First-principles data

IrNi2Fe5 (I4/mmm) by r²SCAN => free-carrier plasma energy without interband screening 5.35 eV, minimum unscreened plasma energy over polarizations 5.22 eV, lowest-energy plasmon 14.19 eV, −ε1/ε2 at 633 nm 0.10, solar absorptance αs (opaque) 37 %, visible light transmission (VLT) through a 10 nm film 22 %
CaTiS3 (Pnma) by HSE06 => calculated smallest valence-to-conduction band separation at the same k-point 1.03 eV, calculated fundamental gap including spin–orbit effects 1.01 eV
Sn3Ni (P6_3/m) by r²SCAN => G-modulus 34.0 GPa, Young's modulus (Y) 86.8 GPa, Poisson coefficient 0.28, density 7.90 g/cc, B 64.9 GPa, Ranganathan–Ostoja-Starzewski anisotropy index 0.16
ZnLa4Te3 (Cmmm) by r2SCAN+rVV10 => real part of the relative permittivity at 633 nm -0.33, imaginary part of the dielectric constant at a wavelength of 633 nm 5.1
SnZn2Ag2 (P4/mbm) by r²SCAN => free-carrier plasma energy without interband screening 7.41 eV, lowest-energy plasmon 11.25 eV, −ε1/ε2 at 633 nm 1.5, solar absorptance αs (opaque) 18 %, visible light transmission (VLT) through a 10 nm film 17 %, hyperbolic spectral bandwidth Δ(ħω) 0.00 eV
CuNiCo (P4/nmm) by r2SCAN + SOC => spin magnetization μ₀M 0.87 T
half-Heusler IrHfAs by HSE06 => calculated energy band gap 0.15 eV
Al2TiI4Br4 (C2/m) by r2SCAN+U+rVV10 => V/N 34.9 Å³ per atom